Simulation summary

When trigonal In₃N₂P [P3m1] (+3% [11-20] uniaxial strain) is calculated with r2SCAN meta-GGA, the mean transverse strain ε_trans is -0.922 %.

We ran DFT-LDA on hexagonal ordered Ga₀.₅Al₀.₅Te [P-6m2] (remark: doubtful: the gap is so narrow that the bands may be inverted) and found that its average electron effective mass is 0.43 m0.

We ran HSE06 hybrid DFT on K2BiOF5 [I4mm] (remark: without LO-TO splitting) and found that its highest optical phonon frequency at Γ is 697 cm-1.

We ran optPBE-vdW on cubic rubidium sodium mercury fluoride (Rb₂NaHgF₆) [Fm-3m] and found that its E_f is -2.3 eV/atom.

When trigonal MoNbCSn [P-3m1] is calculated with r2SCAN meta-GGA, the N(E) within ~0.2 eV of EF is 0.547 states/eV per atom.

When cubic intermetallic Hf₂RuCu [Fm-3m] is calculated with HLE17, the N(E) within ~0.2 eV of EF is 0.798 states/eV per atom and the mean carrier speed at the Fermi energy is 3.485 10⁵ m/s.

When rhombohedral intermetallic TaW₆ [R-3m] is calculated with MACE-MPA-0 (machine-learned potential), the lowest q = 0 optical phonon frequency ν_opt (minus sign if imaginary) is 134.3 cm-1.

When InAl2As3 [Imm2] (at 1 GPa) is calculated with GFN1-xTB (tight binding), the atomic volume is 22 A^3/atom.